Within r²SCAN+rVV10, Li3Sb(111) covered by TiW(111) [bcc (111)] (remark: this method failed a lab check: work of separation) is found to have a work of separation W_sep of 2.23 J/m^2.
Al2O3 with a TiZr overlayer was studied in r2SCAN meta-GGA (remark: a learned potential made the glass; this method failed a lab check: effective work function on HfO₂), where its EWF equals 3.71 eV.
Within r²SCAN+rVV10, LaSn3(100) covered by PtCoO2(0001) is found to have a work of separation W_sep of 4.53 J/m^2, a minimum interfacial distance of 2.56 Å and a work function of PtCoO2 minus that of LaSn3 of 1.88 eV.
Within HSE06 with spin–orbit coupling, the GaSb/InAs interface, strained to GaSb (110) is found to have a ΔEc (InAs relative to GaSb) of -0.931 eV, a ΔEv (GaSb relative to InAs) of 0.591 eV, a calculated bandgap of GaSb of 0.593 eV and a calculated bandgap of InAs of 0.253 eV. Experimentally, the interface of GaSb with InAs has a conduction band offset of 0.92 eV (in size) and a valence band offset of 0.52 eV (in size).
Within HSE06 hybrid DFT, TlInTeO6 (space group P321) is found to have a calculated minimum vertical gap between the valence and conduction bands of 1.89 eV and a calculated SOC-corrected band gap of 1.89 eV.
Within r²SCAN+rVV10, monoclinic HfZrO4(001) [ferroelectric hafnia (100)] covered by ZnO(10-10), coincidence cell 3 is found to have a work of separation W_sep of 1.61 J/m^2, a minimum interfacial distance of 1.96 Å and an interface dipole potential of -0.600 eV.
Hf2Si(211) covered by TiN(100), coincidence cell 2 was studied in r²SCAN+rVV10, where its work of separation W_sep equals 2.36 J/m^2, its minimum interfacial distance equals 2.20 Å and its work function of TiN minus that of Hf2Si equals -1.45 eV.
Within r²SCAN+rVV10 with HSE06 band edges, a Pt(100)/Ba2SnO4(001) stack (remark: this method failed a lab check: a barrier's change between two metals on one substrate) is found to have an electron barrier height of 1.69 eV and a hole barrier height of 2.73 eV.
Within r2SCAN meta-GGA, the lanthanum tantalum nitride La3Ta2N6 (space group #139) (partner: MgO(001)) is found to have a r2SCAN-calculated adhesion work W_adh at the interface with MgO(001) of 0.54 J/m^2.
AlGaN2(010) [wurtzite (10-10)] covered by HfSi(110), coincidence cell 2 was studied in r²SCAN+rVV10 (remark: this method failed a lab check: work of separation), where its work of separation W_sep equals 2.09 J/m^2.
Fm-3m KI(110) on Fd-3m ZnAl2S4(110), fit 2 was studied in r²SCAN+rVV10 with HSE06 band edges, where its ΔEv (KI relative to ZnAl2S4) equals 0.590 eV and its ΔEc (KI relative to ZnAl2S4) equals 1.89 eV.
Within r²SCAN+rVV10, Mo2C(111) covered by α-W(110) is found to have a work of separation W_sep of 4.98 J/m^2, a minimum interfacial distance of 2.18 Å and a work function of W minus that of Mo2C of 0.811 eV.
defect pyrochlore KTaO3 was studied in r2SCAN meta-GGA, where its misfit strain for the best symmetry-preserving match to GaN(0001) equals 14.9 %, its minimum coincidence cell area A_min on GaN(0001) for misfit up to 2% equals 140 Å², its lattice mismatch strain with GaN(0001) for the best simple match that retains symmetry equals 14.9 % and its epitaxial strain on GaN(0001) (best simple match) equals 14.9 %.
Within r²SCAN+rVV10, Pb2OClF(001) covered by Ru(0001) is found to have a minimum interfacial distance of 2.09 Å and an interface dipole potential of 0.493 eV.
Li3Zn2Be8B3O16 (space group #81) was studied in r2SCAN meta-GGA, where its average volume per atom equals 7.5 Å³/atom.
The (110) surface plane of zirconium phosphide Zr3P (space group #86) was studied in r2SCAN meta-GGA, where its surface energy γ equals 1.82 J/m^2.